DFT results

Q: What does r2SCAN disordered spins give for Fe6Ga2C (P4/mmm) (transition: Curie)?
A: The mean-field T_C from the disordered local moment (DLM) state is 1316 K.

Task: estimate the r2SCAN disordered spins result for Mg3MnNi2 (Fd-3m, no. 227) (transition: Curie).
Answer: mean-field T_C from the disordered local moment (DLM) state 247 K